[r²SCAN+rVV10] amorphous GeSe2, reaction Ge-Se + NH3 → Ge-NH2 + H-Se of one molecule with one Ge-Se bond, at one 2.35 Å bond picked as typical, with the attacked Ge bonded to 4 Se, and the leaving Se to 2 Ge at an angle of 107° to the bond (remark: a learned potential made the glass): zero-point correction ΔE_ZPE for the intact molecule adjacent to the bond before reaction (vs. isolated molecule and pristine glass) = 0.08 eV, ZPE correction to ΔE_rxn (relative to the separated gas molecule and glass) = -0.05 eV
[RPBE on r²SCAN+rVV10 geometries] polar tetragonal (P4mm) PbTiO3(001) slab between the (001) faces of two short-circuited iron electrodes, 17-cation-layer film, PbO termination, bcc-Fe strained to the film lattice, abrupt monodomain model (remark: the same calculation in r2SCAN+rVV10 missed its lab check; carriers spilled into the film in r2SCAN+rVV10, so barriers and fields reflect a pinned band edge, not the interface; electrons in the film probably pin an interface's barrier; includes any change in the interface's bonding): change in electron Schottky barrier height on polarization reversal (P away from minus toward the electrode) = 0.67 eV
[r²SCAN+rVV10] polar orthorhombic (Pca21) Hf0.5Zr0.5O2 with Tm on 12.5% of the cation sites and compensating vacancies on 3.12% of the O sites, stress-free, Hf14Zr14Tm4O62 SQS supercell, one configuration: density ρ = 8.291 g cm⁻³, effective polar phonon frequency ω_eff = 287 1/cm
[r²SCAN+rVV10] monoclinic HfO2 (P21/c) alloyed with Ba and Ta at 3.12% and 6.25% of the metal sites, respectively, stress-free, Hf29Ta2BaO64 SQS supercell, one configuration: mean qB(Ta) = 3.04 e, mean qB(Hf) = 2.72 e, mean qB(Ba) = 1.53 e, mean qB(O) = -1.35 e